tetragonal Mg2ZrIn4 in I4/mmm was studied in DFT (r2SCAN), where its atomic volume equals 24 A^3/atom.